Computed values

Crystal	Symmetry	System	Theory	Energy relative to the unstrained cell [meV/atom]	Mean in-plane stress, positive in tension [GPa]
Cu2O	Pn-3m	+3% biaxial strain in the (111) plane	rigid-ion Morse (force field)	8.633	3.900